According to r2SCAN meta-GGA, ScY2SbO7 (space group Imma) has a mean phonon frequency (Y) of 161 cm-1, a mean phonon frequency (Sc) of 290 cm-1, a mean phonon frequency (Sb) of 253 cm-1 and a mean phonon frequency (O) of 436 cm-1. According to r²SCAN+rVV10, SnSbF5 (space group Pbcm) has a mean phonon frequency (Sn) of 117 cm-1, a mean phonon frequency (Sb) of 158 cm-1 and a mean phonon frequency (F) of 244 cm-1. According to r²SCAN+rVV10, Gd2GeCl2 (space group P-3m1) has a mean phonon frequency of 137 cm-1, a Debye temperature of the mean phonon frequency of 264 K, a widest phonon gap of 0 cm-1, a zero point energy of 25.6 meV/atom and an isochoric specific heat at 298 K of 0.262 J/(g K). At the r2SCAN meta-GGA level, γ-tellurium dioxide (space group P212121) shows a mean phonon frequency (Te) of 178 cm-1 and a mean phonon frequency (O) of 409 cm-1. According to r2SCAN meta-GGA, In2CrS4 (space group Imma) has a mean phonon frequency (In) of 117 cm-1, a mean phonon frequency (Cr) of 178 cm-1 and a mean phonon frequency (S) of 235 cm-1. At the r²SCAN+U level, PdCoMgO4 (space group Imma) shows a mean phonon frequency (Mg) of 326 cm-1, a mean phonon frequency (Co) of 219 cm-1, a mean phonon frequency (Pd) of 267 cm-1 and a mean phonon frequency (O) of 453 cm-1. According to r2SCAN meta-GGA, SC16 gallium arsenide has a mean phonon frequency of 170 cm-1, a Debye temperature of the mean phonon frequency of 326 K, a widest phonon gap of 0 cm-1, a zero point energy of 31.6 meV/atom and an isochoric specific heat at 298 K of 0.323 J/(g K). In experiments on GaAs (cubic, F-43m), the Debye temperature is 344 K. According to r²SCAN+U, NiTeO4 (space group Imma) has a mean phonon frequency (Ni) of 228 cm-1, a mean phonon frequency (Te) of 239 cm-1 and a mean phonon frequency (O) of 467 cm-1. According to r²SCAN+rVV10, C12H24INaO6 (space group R-3) has a mean phonon frequency (Na) of 215 cm-1, a mean phonon frequency (H) of 1706 cm-1, a mean phonon frequency (C) of 831 cm-1, a mean phonon frequency (O) of 547 cm-1 and a mean phonon frequency (I) of 38 cm-1. According to r2SCAN meta-GGA, ScCoB4 (space group Pbam) has a mean phonon frequency (Sc) of 248 cm-1, a mean phonon frequency (Co) of 255 cm-1 and a mean phonon frequency (B) of 637 cm-1. According to r2SCAN meta-GGA, sodium triniobate (space group Pmmn) has a mean phonon frequency (Na) of 151 cm-1, a mean phonon frequency (Nb) of 262 cm-1 and a mean phonon frequency (O) of 433 cm-1. According to r²SCAN+U, Mn(SeO3)2 (space group P21/c) has a mean phonon frequency (Mn) of 345 cm-1, a mean phonon frequency (Se) of 247 cm-1 and a mean phonon frequency (O) of 461 cm-1. According to r²SCAN+rVV10, SnSr2SbAs (space group P21/m) has a mean phonon frequency (Sr) of 105 cm-1, a mean phonon frequency (Sn) of 109 cm-1, a mean phonon frequency (Sb) of 96 cm-1 and a mean phonon frequency (As) of 140 cm-1. According to r2SCAN meta-GGA, InCuY2S4 (space group Cmcm) has a mean phonon frequency (Y) of 144 cm-1, a mean phonon frequency (Cu) of 118 cm-1, a mean phonon frequency (In) of 50 cm-1 and a mean phonon frequency (S) of 224 cm-1. At the r2SCAN meta-GGA level, RhBaTeO6 (space group P312) shows a mean phonon frequency (Ba) of 92 cm-1, a mean phonon frequency (Rh) of 261 cm-1, a mean phonon frequency (Te) of 241 cm-1 and a mean phonon frequency (O) of 447 cm-1. At the r2SCAN meta-GGA level, SnCdCu2Se2S2 (space group Fmm2) shows a mean phonon frequency (Cu) of 110 cm-1, a mean phonon frequency (Cd) of 97 cm-1, a mean phonon frequency (Sn) of 139 cm-1, a mean phonon frequency (Se) of 153 cm-1 and a mean phonon frequency (S) of 252 cm-1. At the r2SCAN meta-GGA level, Mo3B2 (space group P4/mbm) shows a mean phonon frequency (Mo) of 201 cm-1 and a mean phonon frequency (B) of 524 cm-1. At the r²SCAN+rVV10 level, phosphorus heptabromide (space group Pnma) shows a mean phonon frequency (P) of 402 cm-1 and a mean phonon frequency (Br) of 101 cm-1. At the r2SCAN meta-GGA level, ordered Mg0.25Zn0.75O (space group Pmn21) shows a mean phonon frequency (Mg) of 356 cm-1, a mean phonon frequency (Zn) of 186 cm-1 and a mean phonon frequency (O) of 451 cm-1. According to r2SCAN meta-GGA, alpha-NaFeO2-type HfSrN2 has a mean phonon frequency (Sr) of 158 cm-1, a mean phonon frequency (Hf) of 134 cm-1 and a mean phonon frequency (N) of 439 cm-1. According to r2SCAN meta-GGA, Mo2BC (space group Cmcm) has a mean phonon frequency (Mo) of 199 cm-1, a mean phonon frequency (B) of 583 cm-1 and a mean phonon frequency (C) of 578 cm-1. According to r²SCAN+rVV10, SrAs (space group P-62m) has a mean phonon frequency (Sr) of 118 cm-1 and a mean phonon frequency (As) of 135 cm-1. At the r2SCAN meta-GGA level, hexagonal molybdenum phosphide shows a mean phonon frequency (Mo) of 224 cm-1 and a mean phonon frequency (P) of 354 cm-1. At the r²SCAN+rVV10 level, SnZnCu2Te2Se2 (space group C2) shows a mean phonon frequency of 133 cm-1, a Debye temperature of the mean phonon frequency of 255 K, a widest phonon gap of 0 cm-1, a zero point energy of 24.7 meV/atom and an isochoric specific heat at 298 K of 0.265 J/(g K).